Compound	Space group	Method	Remark	Highest zone-center phonon frequency [cm-1]
LuSr₂VO₆	P4/mmm, tetragonal	PET-MAD-S 1.6 (machine-learned potential)	without LO-TO splitting	786